the gas-phase reaction AsI2 → AsI + I was studied in ωB97M(2)//PBE0-D3(BJ), where its enthalpy of bond dissociation at 298 K equals 191.4 kJ mol⁻¹.